Calculated properties

formula & space group & system & theory & remark & result \\
\hline
trigonal strontium cadmium arsenide (SrCd$_{2}$As$_{2}$) & P-3m1, No. 164 & - & DFT-HSE06 & - & volume 26 Å³ per atom \\
RuRhNi2 & I-4m2 & (100) surface, 5.4 Å film & BLYP & doubtful: it includes the strain energy of another functional's geometry & specific surface energy 2.0 J m⁻² \\
tetragonal Ti$_{2}$Co$_{3}$Al intermetallic & P4/mmm, No. 123 & neutral Vac$_\text{Al}$ defect, 24 atoms/cell & DFT-PBEsol & - & average DOS within approximately ±0.4 eV of the Fermi level 0.784 states/eV per atom; spin polarization near E$_{F}$ 20.26 %; total spin moment per cell 4.636 Bohr magnetons; largest local magnetic moment (spin contribution) 0.797 Bohr magnetons \\
MgZr2N3 & Pnma & (001) surface, 14.3 Å film & DFT-HSE06 & - & average DOS within approximately ±0.2 eV of the Fermi level 0.187 states/eV per atom \\